Calculated properties

crystal; system; theory; result
[Fe(CH3N5)(OH)(H2O)4]2+ (solvent: water); "octahedral, sextet, ligand bound by 1 ring N, protonated at ring N; ligand, in any protonation state: 5-aminotetrazolate"; B3LYP-D4/C-PCM with no outer waters; "bond distance from Fe to the endocyclic N atom of the ligand 2.098 angstrom; iron–hydroxide bond length 1.839 angstrom; minimum Fe–O(H2O) bond distance 2.099 angstrom; length of the longest iron–water bond 2.152 angstrom"
[Fe(C7H6N2)(OH)(H2O)4]2+ (solvent: water); "octahedral, sextet, ligand bound by 1 ring N, protonated at ring N; ligand, in any protonation state: benzimidazole"; B3LYP-D4/C-PCM with no outer waters; "bond distance from Fe to the endocyclic N atom of the ligand 2.070 angstrom; iron–hydroxide bond length 1.838 angstrom; minimum Fe–O(H2O) bond distance 2.115 angstrom; length of the longest iron–water bond 2.154 angstrom"
aqueous [Fe(C3H3NS)(H2O)5]³⁺; "octahedral, sextet, ligand bound by 1 ring N; ligand, in any protonation state: thiazole"; B3LYP-D4/C-PCM with no outer waters; "bond distance from Fe to the endocyclic N atom of the ligand 2.071 angstrom; minimum Fe–O(H2O) bond distance 2.041 angstrom; length of the longest iron–water bond 2.069 angstrom"
[Fe(C2H3N3)(H2O)5]³⁺ dissolved in water; "octahedral, sextet, ligand bound by 1 ring N, protonated at ring N; ligand, in any protonation state: 1,2,4-triazole"; B3LYP-D4/C-PCM with no outer waters; "bond distance from Fe to the endocyclic N atom of the ligand 2.064 angstrom; minimum Fe–O(H2O) bond distance 2.022 angstrom; length of the longest iron–water bond 2.063 angstrom"